DFT results

## KLuS2 in R-3m
r²SCAN results
specific heat capacity at constant volume cV (T = 298 K): 0.336 J/g·K

## AgInSiSe4 in I-4
r2SCAN+rVV10 results
specific heat capacity at constant volume cV (T = 298 K): 0.286 J/g·K

## Rb2Ti6O13 in C2/m
r²SCAN results
specific heat capacity at constant volume cV (T = 298 K): 0.596 J/g·K

## Sr7CaPt2O12 in R32
r²SCAN results
specific heat capacity at constant volume cV (T = 298 K): 0.370 J/g·K

## CsNiPdF₅ in Imma, orthorhombic
r2SCAN+U results
specific heat capacity at constant volume cV (T = 298 K): 0.439 J/g·K

## kurgantaite (SrCaB₅O₉Cl·H₂O)
r²SCAN results
specific heat capacity at constant volume cV (T = 298 K): 0.722 J/g·K

## YCuOSe in P4/nmm, tetragonal
r²SCAN results
specific heat capacity at constant volume cV (T = 298 K): 0.360 J/g·K

## cobalt(II) tellurite (CoTeO₃) in Pnma, orthorhombic
r2SCAN+U results
specific heat capacity at constant volume cV (T = 298 K): 0.427 J/g·K

## TiO(SO₄)·H₂O in P2₁2₁2₁, orthorhombic
r²SCAN results
specific heat capacity at constant volume cV (T = 298 K): 0.832 J/g·K

## LaCdSbO in P4/nmm, tetragonal
r²SCAN results
specific heat capacity at constant volume cV (T = 298 K): 0.240 J/g·K

## Dy3CuSiS7 in P63
r²SCAN results
specific heat capacity at constant volume cV (T = 298 K): 0.332 J/g·K

## MgZnS₂ in P-4m2, tetragonal
r²SCAN results
specific heat capacity at constant volume cV (T = 298 K): 0.576 J/g·K

## Ca₂SiF₈ in C2/m, monoclinic
r²SCAN results
specific heat capacity at constant volume cV (T = 298 K): 0.830 J/g·K

## Ba₂TeF₂ in I4/mmm, tetragonal
r2SCAN+rVV10 results
specific heat capacity at constant volume cV (T = 298 K): 0.269 J/g·K

## CuMoO4-III in P-1
r²SCAN results
specific heat capacity at constant volume cV (T = 298 K): 0.497 J/g·K

## Ag₂HgGeTe₂S₂ in C2, monoclinic
r2SCAN+rVV10 results
specific heat capacity at constant volume cV (T = 298 K): 0.234 J/g·K

## AgPtO₂ in P2/m, monoclinic
r²SCAN results
specific heat capacity at constant volume cV (T = 298 K): 0.234 J/g·K

## skutterudite Sn3Ir2Se3 in R-3
r²SCAN results
specific heat capacity at constant volume cV (T = 298 K): 0.194 J/g·K

## defect chalcopyrite HgIn2Te4 in I-4
r2SCAN+rVV10 results
specific heat capacity at constant volume cV (T = 298 K): 0.181 J/g·K

## CaLa₂Te₄ in P2/m, monoclinic
r2SCAN+rVV10 results
specific heat capacity at constant volume cV (T = 298 K): 0.206 J/g·K

## SrBiO₂I in Cmcm, orthorhombic
r²SCAN results
specific heat capacity at constant volume cV (T = 298 K): 0.243 J/g·K

## CaIn2O4 in Cmcm
r²SCAN results
specific heat capacity at constant volume cV (T = 298 K): 0.426 J/g·K

## RbY(SeO₃)₂ in Pnma, orthorhombic
r²SCAN results
specific heat capacity at constant volume cV (T = 298 K): 0.458 J/g·K

## CaFe₂Si₄O₁₂ in C2, monoclinic
r2SCAN+U results
specific heat capacity at constant volume cV (T = 298 K): 0.678 J/g·K

## Ag₃PSe₄ in Pmn2₁, orthorhombic
r²SCAN results
specific heat capacity at constant volume cV (T = 298 K): 0.281 J/g·K

## Na₂H₂P₂O₆·6H₂O in C2/c, monoclinic
r2SCAN+rVV10 results
specific heat capacity at constant volume cV (T = 298 K): 1.22 J/g·K

## Li₄RhSbO₆ in C2, monoclinic
r²SCAN results
specific heat capacity at constant volume cV (T = 298 K): 0.649 J/g·K

## Zn₂FeAl₃O₈ in R-3m, rhombohedral
r2SCAN+U results
specific heat capacity at constant volume cV (T = 298 K): 0.619 J/g·K

## lithium hexafluorophosphate (LiPF₆) in R-3, rhombohedral
r²SCAN results
specific heat capacity at constant volume cV (T = 298 K): 0.930 J/g·K

## Cu₂MnSiTe₄ in I-42m, tetragonal
r2SCAN+rVV10 results
specific heat capacity at constant volume cV (T = 298 K): 0.262 J/g·K

## Ba2InGaO5 in Imma
r²SCAN results
specific heat capacity at constant volume cV (T = 298 K): 0.350 J/g·K

## potassium lutetium pyrophosphate (KLuP₂O₇) in P2₁/c, monoclinic
r²SCAN results
specific heat capacity at constant volume cV (T = 298 K): 0.478 J/g·K